With r2SCAN+rVV10 with HSE06 band edges, we obtain for single-layer WSe₂ on a NbC (100) electrode (remark: this method failed a lab check: a barrier's change between two contacts, against spectra) an n-type Schottky barrier height of 0.361 eV and a p-type Schottky barrier height of 1.389 eV.
With r2SCAN+rVV10 with HSE06 band edges, we obtain for Pm-3m LiTl(110) on P212121 Ag2GeO3(001) (remark: this method failed a lab check: a barrier's change between two metals on one substrate) an n-type Schottky barrier height of -0.02 eV and a p-type Schottky barrier height of 1.26 eV.